DFT results

crystal & space group & method & remark & Pt$_5$Cu$_3$–Ag$_5$Cu$_3$ mixing energy (R-3m endmembers as reference) [meV/atom] \\
\hline
Ag$_4$PtCu$_3$ & C2/m & vdW-DF2 & doubtful: it includes the strain energy of another functional's geometry & -0.221 \\